Within r2SCAN, F3MoNa3O3 (R3, no. 146) (ε_biax = -1.5% in the (0001) plane) (remark: without LO-TO splitting) is found to have a highest optical phonon frequency at Γ of 926 1/cm.
MgS2Sc2SeTe (P1, no. 1) was studied in TASK, where its effective mass of electrons equals 1.50 m0.
AlCaRhSi2 (I-4m2, no. 119) was studied in PBEsol, where its stiffness matrix element C33 equals 233.2 GPa, its stiffness matrix element C44 equals 76.19 GPa, its isotropic Poisson ratio (VRH) equals 0.262, its aggregate compressional wave velocity VP equals 6.677 km/s, its transverse sound velocity vt of the polycrystalline aggregate equals 3.792 km/s and its θD from the mean sound velocity equals 491.6 K.
Ge5Sn (P3m1, no. 156) (at 6 gigapascals) was studied in HSE06 (remark: doubtful), where its computed band gap Eg equals 0.30 eV.
Within PBEsol, P3SbSiSnZn2 (P1, no. 1) is found to have a mean atomic volume of 22.3 Å3/atom.
Within TASK, As2Cd2CsRb (P-3m1, no. 164) is found to have an effective mass of electrons of 0.06 m0.
Within r2SCAN, Ge2Mg2PSb3 (C2, no. 5) is found to have a mean atomic volume of 28.7 Å3/atom.
In the lab, unstrained SiO2 (stishovite, P42/mnm) shows a refractive index of 1.8 (at 589 nm, single value). stishovite (SiO2) (P42/mnm) (-3% uniaxial strain along [100], other dimensions held) was studied in HSE06+BSE, where its index of refraction at 589 nm (excitons included) equals 1.843.
GeTiZr (Ima2, no. 46) was studied in MACE-MPA-0 (machine-learned potential), where its min. optical phonon freq. at Γ (imag. as negative) equals 81.45 1/cm.
BCu2GaTe4 (I-4, no. 82) (-1% axial strain in the [100] direction) was studied in PBEsol (remark: without LO-TO splitting), where its highest optical phonon frequency at Γ equals 494 1/cm.
Within PBEsol, BeGeMgTe4 (I-4, no. 82) (remark: doubtful) is found to have an ε(0) of 13.0.
TiSn3S6Te2 (P3m1) was studied in r²SCAN+D3(BJ), where its mean atomic volume equals 24.2 Å3/atom.